First-principles data

We ran ωB97X-D3(BJ) on gaseous Zr(NH2)3(NMe2)⁻ (doublet, anion of: triamido(dimethylamido)zirconium) (remark: more diffuse functions might bind the anion more; the ion is at best metastable) and found that its maximum Hirshfeld spin population (α − β) of one NH₂ fragment is 0.08 and its Hirshfeld spin on the dimethylamide ligand is 0.09.